When lithium aluminum carbide (LiAlC) [F-43m] (temperature: 300) is calculated with Boltzmann equation in PET-MAD (on a structure that the potential relaxed and DFT didn't), the thermal-conductivity-weighted median phonon mean free path at 300 K from the BTE with a machine-learning interatomic potential is 123.1 nm.
When sodium zinc antimonide [P4/nmm] (temperature: 300) is calculated with Boltzmann equation in PET-MAD (on a structure that the potential relaxed and DFT didn't), the thermal-conductivity-weighted median phonon mean free path at 300 K from the BTE with a machine-learning interatomic potential is 7.5 nm.